First-principles data

Measurements on NiO (Fm-3m) find an ordered moment of 2 μB (rock salt, for Ni). Within GGA-PBEsol, NiO (space group Fm-3m) (remark: not the ground state; doubtful) is found to have a spin polarisation near the Fermi level of -16.85 % and a highest spin magnetic moment among all atomic sites of 0.568 Bohr magnetons.
HfO4V (space group I4_1md) was studied in GGA-PBEsol, where its spin polarisation near the Fermi level equals 93.78 % and its highest spin magnetic moment among all atomic sites equals 0.990 Bohr magnetons.
Within GGA-PBE, NbO4V (space group I-4m2) (remark: doubtful: differences from other cells or methods may come from unequal k-meshes, smearings or other settings) is found to have a spin polarisation near the Fermi level of 89.47 %.
Within RPBE, MoN2O2Sc2 (space group P-6m2) (with the lattice vectors of Y2MoN2O2) (remark: doubtful) is found to have a spin polarisation near the Fermi level of -40.72 % and a highest spin magnetic moment among all atomic sites of 0.455 Bohr magnetons.
MnNiP (space group P-62m) (under biaxial strain of -1.5% in the (0001) plane) was studied in LDA, where its spin polarisation near the Fermi level equals -23.79 %, its highest spin magnetic moment among all atomic sites equals 1.863 Bohr magnetons and its strain-induced change in total energy equals 5.011 meV per atom.
Within PBE+D3(BJ), PtSSe3V (space group P3m1) (under biaxial strain of -4.5% in the (0001) plane) is found to have a spin polarisation near the Fermi level of 37.24 %, a highest spin magnetic moment among all atomic sites of 1.112 Bohr magnetons, a strain-induced change in total energy of 34.07 meV per atom and a direction-averaged in-plane stress σ_ip (positive for tension) of -5.399 GPa.
Sr2FeOsO6 (space group P4/mmm) (P4/mmm order with 33% unlike pairs) was studied in LDA, where its spin polarisation near the Fermi level equals -9.70 %.
Within rVV10, O6PbRu2Zr (space group P4/mmm) is found to have a spin polarisation near the Fermi level of -47.95 % and a highest spin magnetic moment among all atomic sites of 0.492 Bohr magnetons.